Calculated properties

HSE06@PBE predicts that hexagonal Na3Sb in #194 has a theoretical lowest direct band-gap energy E_dir of 1.020 eV. Experiment gives it a band gap of 1.1 eV (hexagonal, Na3As type, n-type).
hybrid DFT (HSE06) gives monoclinic SrPbHfTiO6 in #6 (at 6 GPa) a theoretical lowest direct band-gap energy E_dir of 4.181 eV.
r²SCAN+D3(BJ) predicts that antifluorite Mg2Sn has a theoretical lowest direct band-gap energy E_dir of 2.057 eV. Experimentally, it has a smallest direct gap of 1.2 eV.
PBE0 gives orthorhombic ordered Hf0.25Ti0.75O2 in #21 (+4.5% biaxial strain in the (010) plane) a theoretical lowest direct band-gap energy E_dir of 4.142 eV.